DFT results

Formula  Symmetry  Case  Functional  Remark  Result
barium metasilicate  P2$_1$2$_1$2$_1$  Sn$_\text{Si}$, 1-in-8 replacement  r²SCAN+rVV10  -  calculated maximum gap around the Fermi energy 4.026 eV; calculated E$_{gap}$ (HOMO-LUMO) 4.026 eV
Ag$_8$Au  -  slab cut parallel to the (110) plane, thickness ≈ 12 Å, indexed as {100} in the underlying cubic cell  PBEsol  -  a-axis length 4.066 angstrom; unit-cell edge length b 12.15 angstrom; average nearest-neighbor distance 2.845 angstrom; thickness excluding van der Waals radii 10.07 angstrom
PtBr$_2$I$_2$  C2/m  Se$_\text{Br}$, 1-in-10 replacement  r²SCAN0  doubtful  calculated maximum gap around the Fermi energy 1.376 eV; calculated E$_{gap}$ (HOMO-LUMO) 1.376 eV
Cu2ZnSiSSe3  P1  neutral Se vacancy (site 1 of 2), 40-atom cell  HSE06  -  calculated E$_{gap}$ (HOMO-LUMO) 1.112 eV
Zn$_6$Au$_2$Pd  C2/m  (001) slab, 7.8-Å-thick slab  HISS  doubtful  electron work function 4.6 eV
YLaCa$_2$  P4mm  -  vdW-DF-cx  doubtful: it includes the strain energy of another functional's geometry  E$_f$ 0.1 eV per atom
Zr5Sn3S  P63/mcm  neutral Zr-on-Sn antisite, 36-atom cell  r²SCAN+D3(BJ)  -  DOS within ~0.4 eV of E$_F$ 0.524 states/eV per atom
Mo$_6$TaNb$_2$  C2/m  -  PBEsol  -  DOS within ~0.4 eV of E$_F$ 0.535 states/eV per atom